First-principles data

[r2SCAN] VRu2Rh5 (No. 42): principal component of the electric field gradient at the vanadium site = -2.78 ×10²¹ V/m², ηQ(V) = 0.40, V quadrupolar coupling constant CQ (absolute value) = 3.49 MHz, highest-frequency V NQR line = 0.736 MHz, principal component of the electric field gradient at the ruthenium site = -1.85 ×10²¹ V/m², ηQ(Ru) = 0.00